r2SCAN+rVV10 run on (Ca, Mo) co-doped monoclinic ZrO2 (P21/c) with 6.25% Ca and 6.25% Mo on the cation sites, relaxed lattice parameters and positions (zero stress), one Zr28Ca2Mo2O64 SQS, no configurational averaging finished: effective coordination number of oxygen = 3.3, mean bond distance of O to its bonded neighbours = 2.126 Å
r2SCAN+rVV10 run on Sr:Hf0.5Zr0.5O2 in the antipolar Pbca phase, 3.12 cation% Sr, with compensating V_O on 1.56% of O sites, -3% biaxial strain relative to the polar phase's (111) plane, lowest-energy orientation for this phase, one Zr16Hf15SrO63 SQS cell finished: effective coordination number of oxygen = 3.4, mean bond distance of O to its bonded neighbours = 2.118 Å
r2SCAN+rVV10 run on t-phase ZrO2 (space group P42/nmc) with 3.12 cation% Ge and 3.12 cation% Ce, relaxed lattice parameters and positions (zero stress), one Zr30GeCeO64 SQS, no configurational averaging finished: effective coordination number of oxygen = 3.2, mean bond distance of O to its bonded neighbours = 2.136 Å
r2SCAN+rVV10 run on monoclinic (P21/c) Hf0.5Zr0.5O2 with Al on 3.12% of the cation sites and H on 1.56% of the anion sites, stress-free, one quasi-random Zr16Hf15AlO63H cell finished: effective coordination number of oxygen = 3.4, mean bond distance of O to its bonded neighbours = 2.124 Å, effective coordination number of hydrogen = 2.2, mean bond distance of H to its bonded neighbours = 2.115 Å
r2SCAN+rVV10 run on antipolar Pbca-ZrO2 with 3.12% of the host cations replaced by aluminum and 3.12% by vanadium, relaxed lattice parameters and positions (zero stress), one Zr30AlVO64 SQS, no configurational averaging finished: effective coordination number of oxygen = 3.4, mean bond distance of O to its bonded neighbours = 2.126 Å